Simulation summary

rev-vdW-DF2 predicts that C diffusion in bulk Cu (remark: the same calculation in r2SCAN missed its lab check) has a ΔEm, C interstitial of 1.08 eV.
GGA-PBEsol predicts that C diffusion along the coincidence interface of Cu(111) with N-terminated TiN(111) (matched at 4:3 surface cells, rotated by 30°, TiN strained by -2.4% and -2.4%) (remark: the same calculation in r2SCAN missed its lab check; an idealized interface) has a barrier to interstitial diffusion of C along [-101] of 1.06 eV and a barrier to interstitial diffusion of C along [1-21] of 1.06 eV.
RPBE predicts that C diffusion along the coincidence interface of Rh(111) with TiN(001) (16:11 lattice match, 4.3° rotation, strains of 2.4% and -0.8% in TiN) (remark: the same calculation in r2SCAN missed its lab check; an idealized interface) has a barrier to interstitial diffusion of C along [-101] of 1.24 eV and a barrier to interstitial diffusion of C along [1-21] of 1.24 eV.